Calculated properties

[rigid-ion Morse (force field)] Mg3ZnO4 (space group R3m), +2% biaxial strain in the (0001) plane: average volume per atom = 9.8 Å³ per atom
[PBE] ZnSnO3 (space group R32), -1.2% biaxial strain in the (0001) plane: average volume per atom = 11.7 Å³ per atom